[DD-RSH-CAM] orthorhombic antimony selenide, gold incorporated on the antimony sublattice, substitutional on Wyckoff letter c (multiplicity 4), selenium coordination number 6, mean neighbour distance 2.95 Å: shortest Au–Se bond length, q = -2 = 2.49 Å, Au displacement from the ideal lattice site, charge state -2 = 1.61 Å
[HSE06] rock-salt PbSe (Fm-3m), interstitial Au: shortest Au–Se bond length, q = +1 = 2.42 Å
[DD-RSH-CAM] paraguanajuatite (bismuth selenide), gold interstitial defect: shortest Au–Se bond length, q = +1 = 2.46 Å